At the r²SCAN level, Mo (bcc) sigma-5 (210)[001] symmetric tilt boundary containing Fe (solute on the Mo site 1.0 Å away from the interface plane, boundary area of 0.89 nm² per solute atom) (remark: this method missed its lab check) shows an impurity segregation energy with respect to the substitutional position in bulk Mo (negative = attractive) of -0.33 eV.